Computed values

Crystal, Symmetry, Functional, Result
CaZnMn(AsO₄)₂(OH)·H₂O, P1, r2SCAN+U, zz component of the Ca electric-field-gradient tensor in its principal axis system 3.45 ×10²¹ V/m²; EFG asymmetry (Ca) 0.95; abs(C_Q) for Ca 3.40 MHz; highest Ca NQR frequency 0.658 MHz; zz component of the Zn electric-field-gradient tensor in its principal axis system -3.61 ×10²¹ V/m²; EFG asymmetry (Zn) 0.67
Y3NiGa2Al3, P-62m, r²SCAN, zz component of the Ga electric-field-gradient tensor in its principal axis system -7.98 ×10²¹ V/m²; EFG asymmetry (Ga) 0.00; abs(C_Q) for Ga 33.0 MHz; highest Ga NQR frequency 16.5 MHz; zz component of the Al electric-field-gradient tensor in its principal axis system -1.46 ×10²¹ V/m²; EFG asymmetry (Al) 0.25
KSrHgI₅, C2/c, r2SCAN+rVV10, zz component of the K electric-field-gradient tensor in its principal axis system 1.45 ×10²¹ V/m²; EFG asymmetry (K) 0.25; abs(C_Q) for K 2.11 MHz; highest K NQR frequency 1.07 MHz; zz component of the Sr electric-field-gradient tensor in its principal axis system -4.14 ×10²¹ V/m²; EFG asymmetry (Sr) 0.26
BaCaCu₂Ga₂, P3̄m1, r²SCAN, zz component of the Ba electric-field-gradient tensor in its principal axis system -13.2 ×10²¹ V/m²; EFG asymmetry (Ba) 0.00; abs(C_Q) for Ba 75.4 MHz; highest Ba NQR frequency 37.7 MHz; zz component of the Ca electric-field-gradient tensor in its principal axis system 0.48 ×10²¹ V/m²; EFG asymmetry (Ca) 0.00
Zr₄Co₃Ru, Pmmm, r²SCAN, zz component of the Ru electric-field-gradient tensor in its principal axis system -1.50 ×10²¹ V/m²; EFG asymmetry (Ru) 0.43; abs(C_Q) for Ru 16.7 MHz; highest Ru NQR frequency 4.85 MHz
Pd₆Ag₂BP, R3̄, r²SCAN, zz component of the Ag electric-field-gradient tensor in its principal axis system -2.85 ×10²¹ V/m²; EFG asymmetry (Ag) 0.01; zz component of the B electric-field-gradient tensor in its principal axis system -0.09 ×10²¹ V/m²; EFG asymmetry (B) 0.02; abs(C_Q) for B 0.091 MHz; highest B NQR frequency 0.046 MHz
Sr₄TiN₄, P1̄, r²SCAN, zz component of the Ti electric-field-gradient tensor in its principal axis system -2.88 ×10²¹ V/m²; EFG asymmetry (Ti) 0.76; abs(C_Q) for Ti 17.2 MHz; highest Ti NQR frequency 3.46 MHz
C₁₀H₇Cl₂NO, P1̄, r2SCAN+rVV10, zz component of the O electric-field-gradient tensor in its principal axis system 16.8 ×10²¹ V/m²; EFG asymmetry (O) 0.66; abs(C_Q) for O 10.4 MHz; highest O NQR frequency 2.91 MHz; zz component of the N electric-field-gradient tensor in its principal axis system -9.02 ×10²¹ V/m²; EFG asymmetry (N) 0.08
YMgRh₂Si₂, P3̄m1, r²SCAN, zz component of the Rh electric-field-gradient tensor in its principal axis system 2.51 ×10²¹ V/m²; EFG asymmetry (Rh) 0.00; zz component of the Si electric-field-gradient tensor in its principal axis system -0.58 ×10²¹ V/m²; EFG asymmetry (Si) 0.00
ZrI2Br, Cmcm, r2SCAN+rVV10, zz component of the Zr electric-field-gradient tensor in its principal axis system -11.4 ×10²¹ V/m²; EFG asymmetry (Zr) 0.11; abs(C_Q) for Zr 48.6 MHz; highest Zr NQR frequency 14.5 MHz; zz component of the I electric-field-gradient tensor in its principal axis system -16.9 ×10²¹ V/m²; EFG asymmetry (I) 0.92
Pt₂GaSn, P2₁/m, r²SCAN, zz component of the Ga electric-field-gradient tensor in its principal axis system -6.91 ×10²¹ V/m²; EFG asymmetry (Ga) 0.41; abs(C_Q) for Ga 28.6 MHz; highest Ga NQR frequency 14.7 MHz; zz component of the Sn electric-field-gradient tensor in its principal axis system 8.61 ×10²¹ V/m²; EFG asymmetry (Sn) 0.42
C19H12F5NO2S, P-1, r2SCAN+rVV10, zz component of the N electric-field-gradient tensor in its principal axis system -9.82 ×10²¹ V/m²; EFG asymmetry (N) 0.35; abs(C_Q) for N 4.85 MHz; highest N NQR frequency 4.06 MHz; zz component of the S electric-field-gradient tensor in its principal axis system 5.12 ×10²¹ V/m²; EFG asymmetry (S) 0.25
Gd3Ag3GeSi2, P-62m, r²SCAN, zz component of the Ge electric-field-gradient tensor in its principal axis system 5.45 ×10²¹ V/m²; EFG asymmetry (Ge) 0.05; abs(C_Q) for Ge 25.8 MHz; highest Ge NQR frequency 4.30 MHz; zz component of the Si electric-field-gradient tensor in its principal axis system -2.83 ×10²¹ V/m²; EFG asymmetry (Si) 0.02
PrMn₂Ge₂, I4/mmm, r²SCAN, zz component of the Mn electric-field-gradient tensor in its principal axis system -0.13 ×10²¹ V/m²; EFG asymmetry (Mn) 0.96; abs(C_Q) for Mn 1.03 MHz; highest Mn NQR frequency 0.273 MHz; zz component of the Ge electric-field-gradient tensor in its principal axis system 10.8 ×10²¹ V/m²; EFG asymmetry (Ge) 0.00
La₂ScGa, P2₁/m, r²SCAN, zz component of the Sc electric-field-gradient tensor in its principal axis system -2.12 ×10²¹ V/m²; EFG asymmetry (Sc) 0.34; abs(C_Q) for Sc 11.3 MHz; highest Sc NQR frequency 2.38 MHz; zz component of the Ga electric-field-gradient tensor in its principal axis system 1.66 ×10²¹ V/m²; EFG asymmetry (Ga) 0.24
Ti₆Co₁₆Si₇, Fm3̄m, r²SCAN, zz component of the Ti electric-field-gradient tensor in its principal axis system 2.04 ×10²¹ V/m²; EFG asymmetry (Ti) 0.00; abs(C_Q) for Ti 12.2 MHz; highest Ti NQR frequency 2.61 MHz